{"compound": "tetragonal BiScSe (110)", "space_group": "P4/nmm", "system": "d_slab = 10.8 Å", "method": "r²SCAN+SOC", "remark": "doubtful: it includes the strain energy of another functional's geometry", "specific surface energy [J/m2]": 0.35}